Calculated properties

cubic perovskite BaMoO3 (Pm-3m), Te substituting for Mo, 12.5% Te by r²SCAN (remark: doubtful: the cell's symmetry or starting geometry may have kept it from a lower structure) -> lattice constant a 4.074 Å, mean distance from the doped site to its 6 nearest neighbours 2.097 Å, change in volume per atom 2.623 %
triclinic Zr$_8$ZnN$_4$ (No. 2), neutral interstitial Zn ($\mathrm{Zn_{i}}$), supercell size: 26 atoms by r2SCAN+D3(BJ)-ATM -> density of states within about 0.4 eV of the Fermi level 0.447 states/eV per atom
monoclinic BaRh$_2$Ga$_5$ (No. 12) by r²SCAN -> calculated band gap 0.0 eV
SiGe (Pmmn), neutral Si-on-Ge antisite, 32-atom cell by vdW-DF-C09 -> calculated widest gap near the Fermi level 0.252 eV, calculated gap between filled and empty levels 0.252 eV; vs observed: Si0.5Ge0.5 (alloy, amorphous): optical gap 1.45 eV (film, hydrogenated a-Si,Ge:H, about 50 at.% Ge, glow discharge, Tauc plot)
orthorhombic Co$_5$Ni$_2$Ga (No. 38), Pb substituting for Ga (PbGa), substituted fraction x = 1/4 by PET-OMat-S (machine-learned potential) -> substitution energy 2.6 eV
rhombohedral Nb$_2$V$_3$Mo$_2$(0001) slab (No. 166), 18.7 Å thin film by optB88-vdW (remark: doubtful: it includes the strain energy of another functional's geometry) -> surface energy 3.0 J/m2
tetragonal LaIr$_2$Al$_2$(100) slab (No. 129), 12.8 Å thin film by r2SCAN+D3(BJ) -> surface energy 1.9 J/m2
BaLaZn2Si2 (P-3m1), (11-20) surface, 6.4 Å film by r²SCAN -> work function 3.4 eV
tetragonal BaAuAl$_2$Ge (No. 107) by GGA-PBEsol -> elastic constant C33 108.5 GPa, elastic constant C44 53.02 GPa, Poisson's ratio (Hill average) 0.261, longitudinal speed of sound in a polycrystal 4.219 km/s, transverse speed of sound in a polycrystal 2.400 km/s, elastic Debye temperature 284.3 K
Hg4BiS2Cl5 (P21) by GGA-PBEsol -> energy of formation -0.6 eV/atom
CdZn2S2Se (P63mc), (10-10) surface, 3.4 Å film by GGA-PBEsol -> calculated smallest direct gap 2.204 eV
monoclinic ScPdAu$_4$(010) slab (No. 12), 12.9 Å thin film by HSE -> calculated band gap 0.0 eV
TlFeF6 (R-3), neutral Li interstitial, 32-atom cell by vdW-DF-cx -> net spin moment of the cell 19 μB, largest spin moment on one atom 4.051 μB
orthorhombic CaY$_2$Au$_2$AgIn$_3$ (No. 44) by r²SCAN -> volume 23 Å³/atom
Chevrel-phase Mo$_3$S$_4$, Sb substituting for Mo (SbMo), substituted fraction x = 1/12 by r2SCAN+rVV10 -> calculated gap between filled and empty levels 0.000 eV
orthorhombic Ag$_2$HgSnS$_2$Se$_2$ (No. 42), Bi substituting for Sn (BiSn), substituted fraction x = 1/4 by r²SCAN -> lattice constant a 8.275 Å, lattice constant b 8.491 Å, lattice constant c 12.17 Å, mean distance from the doped site to its 4 nearest neighbours 2.682 Å, change in volume per atom 1.244 %
rhombohedral ScFe$_3$ (No. 166), Al substituting for Fe (AlFe) (site 2 of 3), dopant: Al, 2.78% by GGA-PBEsol -> density of states within about 0.4 eV of the Fermi level 0.966 states/eV per atom, spin polarisation near the Fermi level -3.82 %, net spin moment of the cell 49.79 μB, largest spin moment on one atom 1.875 μB
ZrAuAl2 (P4/mmm), Li substituting for Au, 1 in 8 by r2SCAN+SOC -> density of states within about 0.4 eV of the Fermi level 0.385 states/eV per atom
orthorhombic ScHfAg(001) slab (No. 62), 12.0 Å thin film by r²SCAN -> surface energy 2.2 J/m2
rhombohedral Mo$_3$N$_2$ (No. 166) by mBEEF -> density of states within about 0.2 eV of the Fermi level 0.513 states/eV per atom
hexagonal ZrTi$_6$Sb$_6$(10$\bar{1}$1) slab (No. 191), 8.6 Å thin film by r²SCAN -> work function 4.1 eV
monoclinic HfTaSe$_2$Te$_2$ (No. 12), free-standing 2D crystal, 1L by HISS (remark: doubtful) -> work function 4.9 eV
PtSiS, (100) film, about 9 Å thick, with Te for the outermost S by MS-B86bl -> electron affinity 4.4 eV
tetragonal Cd$_5$STe$_4$ (No. 87) by GGA-PBEsol -> density of states within about 0.4 eV of the Fermi level 0.368 states/eV per atom
monoclinic Ni$_2$MnFe (No. 5) by HSE (remark: doubtful: it includes the strain energy of another functional's geometry) -> energy of formation 0.1 eV/atom
hexagonal ThPtIn (No. 189) by mBEEF -> density of states within about 0.4 eV of the Fermi level 0.491 states/eV per atom
orthorhombic Cu$_2$GeSSe$_2$(100) slab (No. 36), 11.5 Å thin film by HSE -> electron affinity 4.0 eV
Mn4AlC2As (P-6m2) by GGA-PBEsol -> lattice constant a 2.908 Å, lattice constant c 11.71 Å, density 6.697 g/cm³, mean distance to the nearest neighbour 2.101 Å, shortest distance between two atoms 1.939 Å
tetragonal V$_2$Se (No. 129), I substituting for Se ($\mathrm{I_{Se}}$), substituted fraction x = 1/8 by PET-MAD-S 1.6 (machine-learned potential) (remark: doubtful: it includes the strain energy of another functional's geometry) -> substitution energy 1.6 eV
SrNi2Si2N (I4/mmm), (100) surface, 3.8 Å film by HSE -> density of states within about 0.2 eV of the Fermi level 0.394 states/eV per atom
K2NiF4-type Sr$_2$CrO$_4$(001) slab, 18.8 Å thin film by r²SCAN -> surface energy 0.7 J/m2
tetragonal Ti$_3$Ni$_4$As$_4$ (No. 121), neutral interstitial He ($\mathrm{He_{i}}$), supercell size: 33 atoms by HSE -> calculated widest gap near the Fermi level 1.129 eV, calculated gap between filled and empty levels 1.129 eV